DFT results

formula, space group, case, theory, result, experiment
NiCu3, Pm-3m, interstitial Cl, r2SCAN, single-atom chlorine binding energy in the host -3.55 eV; volume change on inserting one Cl atom 24.8 Å3; Δμ_tot of the cell upon incorporation of a single Cl atom 0.00 Bohr magnetons, -
HfCuTlSe₃, "Cmcm, orthorhombic", -, HSE06, calculated E_g^dir 1.28 eV, -
CuLi(1 1 0) slab, "Fd3̄m, cubic", -, r2SCAN, work function Φ 3.49 eV, -
Zr₂UN₃, "P3̄m1, trigonal", -, r2SCAN, calculated band gap 0.00 eV, -
Mg₃NF₃, "Pm3̄m, cubic", -, r2SCAN, D_calc 3.24 g/cc; energy above the convex hull of competing phases -15 meV atom⁻¹; crystal binding energy relative to isolated atoms 4.61 eV/atom, "density = 3.18 g/cm³ (cubic, X-ray density, powder X-ray diffraction)"
HgAg₂GeTe₂S₂, "Pmn2₁, orthorhombic", -, HSE06, calculated band gap 1.16 eV, -
ErScIn6, P4/mmm, -, r²SCAN+rVV10, D_calc 8.14 g/cc; energy above the convex hull of competing phases 2 meV atom⁻¹; density of states at the Fermi energy 0.48 per eV per atom, -
InZn₃Y₄, "Im3̄m, cubic", -, r2SCAN, surface energy of the most stable facet and termination 1.06 J m-2, -
Sn₂HgMgP₄, "I4̄, tetragonal", -, r2SCAN, compression modulus 64 GPa, -
BiNaS₂, "R3̄m, rhombohedral", -, r2SCAN, formation energy of the most stable exchange antisite pair 0.51 eV, -
PdPt2Te6, P-31m, -, r²SCAN+rVV10, D_calc 9.38 g/cc; energy above the convex hull of competing phases -1 meV atom⁻¹; crystal binding energy relative to isolated atoms 3.93 eV/atom; density of states at the Fermi energy 0.39 per eV per atom, -
wurtzite BeO, -, Be interstitial (Beᵢ), "the study of a defect (r²SCAN, against HSE06's band edges)", ΔE_f of the defect at midgap under optimal growth conditions for its formation 4.73 eV; midgap interstitial formation energy E_form relative to the elemental phase 4.73 eV, -